DFT results

ZnRh5(101) (space group P4/mmm), film thickness 13.1 Å
functional: DFT (r2SCAN)
density of states within about 0.2 eV of the Fermi level: 1.362 states/eV per atom

GeSi3 (space group P-4m2), (100) surface, 5.8 Å film, hydrogen-capped
functional: hybrid DFT (HSE06)
electron affinity: 3.06 eV

Ga3PAs2 (space group Pm), neutral v_As (site 1 of 4), supercell of 24 atoms
functional: DFT (r2SCAN)
mean outward shift of the defect site's first shell of neighbours: -0.118 Å
largest shift of a host atom: 0.377 Å

MnPbMg2O6 (space group R3), In_Mg (site 1 of 2), substituted fraction x = 1/8
functional: DFT-PBEsol
remark: doubtful
net spin moment of the cell: 11.07 μB